Computed values

1. trigonal ZrNbCN (P3m1), neutral native nitrogen interstitial (N_i), 36-atom cell, from the pure elements: rev-vdW-DF2 (remark: doubtful: it includes the strain energy of another functional's geometry) defect formation energy 2.76 eV
2. hexagonal SrRuGe3 (P63/mmc), neutral germanium-site vacancy (V_Ge), 30-atom cell, from the pure elements: HSE (remark: doubtful: it includes the strain energy of another functional's geometry) defect formation energy 1.94 eV
3. cubic Mg6NiO8 (Fm-3m), neutral antisite nickel on the magnesium sublattice (Ni_Mg), 30-atom cell, from the pure elements: MS0 (remark: doubtful: it includes the strain energy of another functional's geometry) defect formation energy 3.31 eV
4. tetragonal Sc2Ti2BiSb (I4mm), neutral antisite scandium on the bismuth sublattice (Sc_Bi), 30-atom cell, from the pure elements: r²SCAN defect formation energy 3.15 eV
5. MgNiSi (P4/nmm), neutral Mg interstitial, 48-atom cell, from the pure elements: r²SCAN (remark: doubtful: a label or description may not fit the structure that was computed) defect formation energy 1.07 eV
6. orthorhombic Ba2Pt3Ga (Pmm2), neutral native barium interstitial (Ba_i), 24-atom cell, from the pure elements: DFT-LDA (remark: doubtful: it includes the strain energy of another functional's geometry) defect formation energy 0.82 eV
7. Ge2BiInTe5 (P3m1), neutral Te vacancy (site 4 of 5), 36-atom cell, from the pure elements: DFT-LDA defect formation energy 1.36 eV
8. tetragonal SrPtZn (P4/nmm), neutral strontium-site vacancy (V_Sr), 24-atom cell, from the pure elements: MACE-MPA-0 (machine-learned potential) defect formation energy 2.39 eV